- Zr3V2C5 [C2/m], neutral Zr-on-V antisite, 30-atom cell, from the pure elements: DFT (r2SCAN) formation energy E_f -1.1 eV
- N1 Pd1 Ti2 [R-3m, no. 166], point defect V(N)×, vs. pure elements, 28 atoms/cell: SevenNet-0 (machine-learned potential) formation energy E_f 4.2 eV
- Mo1 Nb1 Si1 [Pnma, no. 62], point defect V(Mo)×, vs. pure elements, 24 atoms/cell: hybrid DFT (HSE06) (remark: doubtful: it includes the strain energy of another functional's geometry) formation energy E_f 1.6 eV
- Al4 As3 Ga1 N2 [R3m, no. 160], (11-20) facet, 5.5 Å thick film: DFT (PBEsol) (remark: doubtful: the cells may differ in a second way, such as a distortion that only some of them made, so their differences needn't come from the stated change) electron affinity 4.7 eV
- In1 La1 Zn2 [Pmma, no. 51]: hybrid DFT (HSE06) density of states N(E) averaged over approximately EF ± 0.2 eV 0.314 states/eV per atom
- Al3 Ga3 Ti8 [C2/m, no. 12]: DFT (r2SCAN) density of states N(E) averaged over approximately EF ± 0.4 eV 0.550 states/eV per atom, ΔH_mix relative to Ti₄Al₃ (P6/mmm) and Ti₄Ga₃ (P6/mmm) -11.06 meV per atom
- Hf1 Mn1 Sb2 [P-3m1, no. 164], (10-10) facet, 10.3 Å thick film: HSE12 computed E_gap 0.0 eV
- Fe8 Hf3 V1 [R3m, no. 160], point defect Vac(Hf)× (next to 12 Fe, 1 Hf and 3 V), 36-site supercell: DFT (r2SCAN) (remark: doubtful) mean outward NN displacement Δr around the defect -0.050 Å, maximum displacement of a host atom from its unrelaxed position 0.192 Å
- Br2 Cl2 Cs2 Pb1 [I4/mmm, no. 139], (100) facet, 8.4 Å thick film: hybrid DFT (HSE06) computed E_gap 3.6 eV
- L12 titanium trialuminide [Pm-3m, no. 221], point defect Ag(Ti), 1/8 substitution: DFT-LDA density of states N(E) averaged over approximately EF ± 0.4 eV 0.505 states/eV per atom
- Mg1 P1 Pd3, (010)-oriented film, ~8 Å thick, indexed on the ordered crystal's axes: DFT (PBEsol) unit cell dimension a 5.809 Å, cell parameter along the b axis 6.876 Å, average nearest-neighbor distance ⟨dNN⟩ 2.357 Å, thickness excluding van der Waals radii 6.040 Å
- Cu1 P4, (010)-oriented film, ca. 7 Å thick, outermost phosphorus exchanged for arsenic: DFT (PBEsol) average nearest-neighbor distance ⟨dNN⟩ 2.262 Å, thickness excluding van der Waals radii 6.737 Å, distance from a substituted site to the nearest host atom in the film 2.319 Å
- Al5 As3 Sb2 [Cm, no. 8], point defect Si(As) (site 1 of 2), 1/15 substitution: DFT (r2SCAN) unit cell dimension a 7.171 Å, cell parameter along the b axis 20.87 Å, unit-cell parameter c 4.131 Å, mean dopant-site bond length (CN = 4) 2.432 Å, atomic volume change ΔΩ/Ω0 -0.035 %
- V8Ru [I4/mmm], (101) surface, 8.4 Å film: DFT (r2SCAN) surface formation energy 3.0 J m⁻²
- C1 Hf2 Zn1 [Cmcm, no. 63]: PET-MAD-S 1.6 (machine-learned potential) (remark: without LO-TO splitting) highest-frequency Γ mode without LO–TO splitting 576 cm⁻¹
- Sn6SiO8 [F-43m], Bi substituting for Sn, 16.7% Bi: DFT (r2SCAN) net μ_spin per cell 1 μB, largest local spin magnetic moment μ_spin 0.142 μB
- Pt1 Se1 Te1 [P3m1, no. 156], point defect Fe(Pt) (site 2 of 4), Fe doping level: 25%: OFR2 density of states N(E) averaged over approximately EF ± 0.4 eV 0.514 states/eV per atom, spin polarisation in the vicinity of the Fermi level -10.91 %, net μ_spin per cell 3 μB, largest local spin magnetic moment μ_spin 2.836 μB
- Cu2 Ga3 Sc3 [Cmcm, no. 63], point defect Ge(Ga) (10-fold site), 1/18 substitution: DFT (r2SCAN) density of states N(E) averaged over approximately EF ± 0.4 eV 0.552 states/eV per atom
- Pd3 Si1 Sr1 [P4/nmm, no. 129], point defect V(Sr)×, vs. pure elements, 40 atoms/cell: PET-OMAD-S (machine-learned potential) formation energy E_f 4.2 eV
- Ba2Ti5O9 [P4/mmm], neutral Ti vacancy (6-fold site), 32-atom cell, from the pure elements: r2SCAN+D3(BJ)-ATM formation energy E_f 8.1 eV
- Hf5 N4 [I4/m, no. 87], (100) facet, 14.2 Å thick film: BLYP density of states N(E) averaged over approximately EF ± 0.2 eV 0.456 states/eV per atom
- chalcopyrite AGS, point defect Nb(Ga), 1/8 substitution: r2SCAN+D3(BJ)-ATM (remark: doubtful: it includes the strain energy of another functional's geometry) substitution energy 0.7 eV
- Lu1 O6 Pb2 Sb1 [C2/m, no. 12], point defect Oᵢ×, 30-site supercell: hybrid DFT (HSE06) (remark: doubtful: the cell's symmetry or starting geometry may have kept it from a lower structure) computed largest eigenvalue gap in the neighborhood of the Fermi level 1.528 eV, computed highest occupied to lowest unoccupied eigenvalue gap 1.157 eV, net μ_spin per cell 2 μB, largest local spin magnetic moment μ_spin 1.199 μB
- Ga2 In6 Sr1 [P4/mmm, no. 123], point defect Ge(Ga), 1/8 substitution: PET-MAD-S 1.6 (machine-learned potential) substitution energy 0.2 eV